Calculated properties

Formula  Space group  System  Method  Remark  Result
barium titanate (BaTiO3)  C2221, #20  -  PBEsol  -  lattice constant a 5.711 angstrom; lattice parameter b 9.845 angstrom; unit-cell parameter c 13.90 angstrom
W-Ru-Al compound WRu6Al5  Cmmm, #65  -  HSE06  -  density of states within about 0.4 eV of the Fermi energy 0.365 states/eV per atom
thallium gold iodide TlAuI6  C2/m, #12  (100) face, 21.6 Å thin film  PBEsol  -  ionization potential (IP) 5.71 eV
Sc2PtPd  -  (110) film, about 9 Å thick, with Li for the outermost Pd  LDA  -  density of states within about 0.2 eV of the Fermi energy 0.879 states/eV per atom
Sn5SSe4  I4/mmm, #139  (100) face, 8.4 Å thin film  HSE06  -  ionization potential (IP) 4.90 eV
Cr5Mn  -  (100) film, about 13 Å thick ({100} on the underlying cubic axes)  r²SCAN  doubtful  work function 3.73 eV
yttrium gallium germanide Y5Ga2Ge2  Cm, #8  -  MACE-MPA-0 (machine-learned potential)  -  bulk modulus K 64 GPa
CuInGa4Se8  P-42m  neutral H interstitial, 28-atom cell  HSE06  -  calculated largest energy gap near the Fermi level 1.158 eV; calculated energy gap between occupied and unoccupied states 0.000 eV
La3Ga2Ge4  C2/m  (110) surface, 12.0 Å film  HSE06  -  work function 3.50 eV
scandium osmium chloride Sc4OsCl4  C2/c, #15  -  PBEsol  -  formation energy from the elements -1.54 eV/atom
americium(III) chloride (AmCl3)  P63/m, #176  (0001) face, 8.2 Å thin film  HSE06  -  largest atomic spin magnetic moment 5.797 μ_B
magnesium gallium telluride MgGa2Te4  R-3m, #166  -  HISS  -  calculated smallest direct gap 1.005 eV; orientationally averaged effective hole mass (harmonic average) 0.783 m₀
K2RuO2F4  C2/m, #12  point defect H_i[0], supercell of 36 atoms  HSE06  -  calculated largest energy gap near the Fermi level 2.270 eV; calculated energy gap between occupied and unoccupied states 2.270 eV; net μ_spin per cell 1 μ_B; largest atomic spin magnetic moment 0.478 μ_B
TlMnAsI6  P312, #149  point defect V_I[0], 27-atom supercell, referenced to the pure elements  PBEsol  -  formation energy E_f 1.82 eV
Sc4GaC2Bi  P-6m2, #187  (11-20) face, 5.0 Å thin film  HISS  doubtful: it includes the strain energy of another functional's geometry  surface formation energy 1.60 J/m2
RuFe2Al3  P4/mmm  -  SevenNet-l3i5 (machine-learned potential)  without LO-TO splitting  highest optical phonon frequency at Γ 349 cm⁻¹